First-principles data

When KNa2RbTe2 in P4mm, No. 99 is calculated with hybrid DFT (HSE06), the calculated smallest valence-to-conduction band separation at the same k-point is 2.83 eV, the calculated Eg^SOC is 2.57 eV and the calculated lowest direct bandgap including spin-orbit interaction is 2.58 eV.
We ran DFT (r2SCAN) on Mg5In6Al in Immm and found that its L* value is 94, its CIELAB red-green coordinate a* is 0.00, its CIE b* is -1 and its C* (CIELAB color) is 1.
When Mn6FeZnN2 in P4/mmm is calculated with DFT (r2SCAN), the log-log slope of magnetic moment versus volume is 0.79 and the bulk modulus −V(∂P/∂V) is 123 GPa.
We ran hybrid DFT (HSE06) on Ba2LaRbTe4 in P2/m, No. 10 and found that its calculated smallest valence-to-conduction band separation at the same k-point is 1.59 eV, its calculated Eg^SOC is 1.33 eV and its calculated lowest direct bandgap including spin-orbit interaction is 1.33 eV.
When As4MgRh3Sr2 in P-4m2, No. 115 is calculated with DFT (r2SCAN), the free-carrier plasma frequency is 4.00 eV, the root mean square (RMS) electron velocity on the Fermi surface is 5.05 ×10⁵ m/s, the interconnect figure of merit ρλ is 16.5 ×10⁻¹⁶ Ω m², the lowest plasma frequency ωp is 2.23 eV, the ħω_p (max) is 4.64 eV and the best-axis ρλ is 12.4 ×10⁻¹⁶ Ω m².
When Bi5SbY6 in C2/m, No. 12 is calculated with r²SCAN+rVV10, the N(EF) including spin-orbit coupling is 0.15 per eV per atom.
We ran DFT (r2SCAN) on Ca3Au3Zn2 in Cmcm and found that its interband imaginary permittivity ε″ at 3 eV is 4.9 and its interband imaginary permittivity ε″ at 5 eV is 5.0.
When La6S3Sb2Te in C2/m, No. 12 is calculated with r²SCAN+rVV10, the interband ε2 averaged over 800–2500 nm is 17.
We ran DFT (r2SCAN) on Ni2SnY2 in P4/mbm, No. 127 and found that its yttrium electric field gradient (Vzz) is 4.83 ×10²¹ V/m², its EFG asymmetry parameter η at the Y site is 0.09, its nickel electric field gradient (Vzz) is 8.03 ×10²¹ V/m², its EFG asymmetry parameter η at the Ni site is 0.24, its abs(CQ) for Ni is 31.5 MHz and its highest pure quadrupole resonance frequency of nickel is 15.9 MHz.
We ran r²SCAN+rVV10 on C11H13BrO3 in C2 and found that its CBM effective mass is 5.20 m0.
We ran DFT (r2SCAN) on Fe2NiTa in P4/mmm, No. 123 and found that its E_form is -0.03 eV per atom.
When La2Rh4P3 in I-4m2 is calculated with DFT (r2SCAN), the second-order elastic constant C11 is 239 GPa, the second-order elastic constant C12 is 120 GPa, the second-order elastic constant C13 is 104 GPa, the second-order elastic constant C33 is 270 GPa, the second-order elastic constant C44 is 54.3 GPa and the second-order elastic constant C66 is 74.8 GPa.
When NbNi9Si2 in P4/mmm is calculated with DFT (r2SCAN), the unscreened Drude ħω_p is 2.22 eV, the smallest principal value of unscreened ħω_p is 1.16 eV, the energy of the lowest plasmon mode is 19.14 eV, the quasi-static Q_LSPR (−ε1/ε2) at 633 nm is 0.18, the solar-weighted absorptance of an optically thick sample is 37 % and the visible light transmittance of a 10 nm film is 16 %.
When Fe3CoNi2 in Cmmm is calculated with DFT (r2SCAN), the free-carrier plasma frequency is 6.33 eV, the root mean square (RMS) electron velocity on the Fermi surface is 5.02 ×10⁵ m/s, the interconnect figure of merit ρλ is 9.17 ×10⁻¹⁶ Ω m², the lowest plasma frequency ωp is 6.24 eV, the ħω_p (max) is 6.48 eV and the best-axis ρλ is 8.34 ×10⁻¹⁶ Ω m².
We ran DFT (r2SCAN) on Pd7W in I4/mmm, No. 139 and found that its tungsten 5d occupation number per atom is 4.6, its W 5d-band center vs. EF (occupied states) is -3.69 eV, its palladium 4d occupation number per atom is 9.2 and its Pd 4d-band center vs. EF (occupied states) is -3.10 eV.
We ran r²SCAN + SOC on Au2ClORb5 in Immm, No. 71 and found that its SOC-induced valence-band spin splitting is 0.00 meV, its linear spin-splitting coefficient for holes is 0.00 eV Å, its SOC-induced conduction-band spin splitting is 0.00 meV and its spin-splitting parameter α of the conduction band is 0.00 eV Å.